First-principles data

Al$_{3}$Pt$_{2}$Y (space group #191) | BLYP (remark: without LO-TO splitting) | top zone-centre optical mode: 424 cm⁻¹
Si$_{2}$N$_{2}$O (disilicon dinitride oxide) (space group #36), -1.6% biaxial strain in the (100) plane | r2SCAN meta-GGA (remark: without LO-TO splitting) | top zone-centre optical mode: 1076 cm⁻¹
Cs3RbAs4H4 (space group P1), at 2 GPa | r2SCAN meta-GGA (remark: without LO-TO splitting) | top zone-centre optical mode: 2028 cm⁻¹
SnHgCs$_{2}$Te$_{4}$ (space group #121) | DFT-LDA (remark: without LO-TO splitting) | top zone-centre optical mode: 187 cm⁻¹
CuFe$_{2}$V (space group #119), on the lattice of VCuPd2 | DFT (PBEsol) (remark: doubtful; without LO-TO splitting) | top zone-centre optical mode: 213 cm⁻¹
Ta3TiVN5 (space group P3m1) | DFT (PBEsol) (remark: without LO-TO splitting) | top zone-centre optical mode: 645 cm⁻¹
AlInPdBa (space group #160) | DFT (PBEsol) (remark: without LO-TO splitting) | top zone-centre optical mode: 270 cm⁻¹
VTiS$_{4}$ (space group #10), on the lattice of HfVS4 | rVV10 (remark: without LO-TO splitting) | top zone-centre optical mode: 326 cm⁻¹
IrPdCuAl (space group F-43m), +1% uniaxial strain along [110] | HSE06 hybrid DFT (remark: without LO-TO splitting) | top zone-centre optical mode: 296 cm⁻¹
LaSr$_{2}$NaS$_{4}$ (space group #10) | DFT (PBEsol) (remark: without LO-TO splitting) | top zone-centre optical mode: 271 cm⁻¹
Sc3Tl2InSe6 (space group C2/m) | DFT (PBEsol) (remark: without LO-TO splitting) | top zone-centre optical mode: 267 cm⁻¹
YZn2Ga2 (space group I4/mmm) | SevenNet-l3i5 (machine-learned potential) (remark: without LO-TO splitting) | top zone-centre optical mode: 238 cm⁻¹
Ag$_{4}$Ge$_{2}$S$_{2}$Te$_{3}$Se (space group #1) | PET-OMat-S (machine-learned potential) (remark: without LO-TO splitting) | top zone-centre optical mode: 300 cm⁻¹
Pb3CdSe2Te2 (space group R3m) | PET-MAD-S 1.6 (machine-learned potential) (remark: without LO-TO splitting) | top zone-centre optical mode: 171 cm⁻¹
NiNb (space group #123) | DFT-LDA (remark: without LO-TO splitting) | top zone-centre optical mode: 246 cm⁻¹
AuPd$_{3}$ (space group #139) | SevenNet-0 (machine-learned potential) (remark: without LO-TO splitting) | top zone-centre optical mode: 157 cm⁻¹
IrCr$_{2}$ (space group #63), +3.38% shear strain between [100] and [010] | DFT (PBEsol) (remark: without LO-TO splitting) | top zone-centre optical mode: 280 cm⁻¹
ZnMg$_{3}$Si$_{2}$O$_{8}$ (space group #8), +1% uniaxial strain along [001] | HSE06 hybrid DFT (remark: without LO-TO splitting) | top zone-centre optical mode: 878 cm⁻¹
CdAuAgMgCa (space group #20) | r2SCAN meta-GGA (remark: without LO-TO splitting) | top zone-centre optical mode: 234 cm⁻¹
HfZrO$_{4}$ (HZO) (space group #7), +1% biaxial strain in the (001) plane | r2SCAN meta-GGA (remark: without LO-TO splitting) | top zone-centre optical mode: 721 cm⁻¹
Hg$_{5}$CdTe$_{6}$ (space group #156), -0.8% uniaxial strain along [0001] | r2SCAN meta-GGA (remark: without LO-TO splitting) | top zone-centre optical mode: 148 cm⁻¹
AuCoBa$_{2}$N (space group #123) | SOGGA (remark: without LO-TO splitting) | top zone-centre optical mode: 834 cm⁻¹
SnPd (space group #194) | PET-MAD-S 1.6 (machine-learned potential) (remark: without LO-TO splitting) | top zone-centre optical mode: 209 cm⁻¹
TaBiSrBaO$_{6}$ (space group #8) | r2SCAN meta-GGA (remark: without LO-TO splitting) | top zone-centre optical mode: 768 cm⁻¹